First-principles data

We ran RPBE//r²SCAN+rVV10 on the reaction O-InMe2* + OH → O-InMe(OH)* + Me (ligand's substitution by a radical; following O-H* + InMe3 → O-InMe2* + CH4; the grafted In is bonded to one O and one OH of the surface) on (101) face of α-cristobalite (SiO2) bearing 4.9 single silanols (≡Si–OH) per square nanometre (1.63 nm² cell) (remark: not checked against measurements; no saddle was found; the barrier from the intact adsorbed state is unknown) and found that its effective activation barrier E_eff (maximum height of any state above any preceding state, desorption included) is 0.03 eV. When the reaction Ru(chd)(CO)3 → Ru(chd)(CO)2* + CO (neutral ligand's displacement; chd = 1,3-cyclohexadiene) on α-phase Al2O3(0001) surface after hydroxylation, with an areal density of bridging OH of 15.3 nm⁻² (1.37 nm² cell) is calculated with ωB97M-V//r²SCAN+rVV10 (remark: not checked against measurements; a higher saddle may lie on the way; a lower path may exist; the path ends above the lowest product, and the step's own rise may be far lower; the saddle may be that of another motion), the ΔE‡_overall, largest rise from any state to a subsequent one, desorption step included is 1.96 eV. We ran HSE06-D3(BJ)//r²SCAN+rVV10 on the reaction O-H* + O-Hf(C5H5)(NMe2)2* → (O)2Hf(C5H5)(NMe2)* + HNMe2 (later ligand exchange; following O-H* + HfCp(NMe2)3 → O-Hf(C5H5)(NMe2)2* + HNMe2; the grafted Hf is bonded to two O and one OH of the surface) on m-ZrO2(001) surface hydroxylated with 7.5 bridge-bonded OH per nm² (1.07 nm² cell) (remark: r2SCAN+rVV10 missed its lab check on barriers; the path ends above the lowest product, and the step's own rise may be far lower) and found that its ΔE‡_overall, largest rise from any state to a subsequent one, desorption step included is 0.87 eV.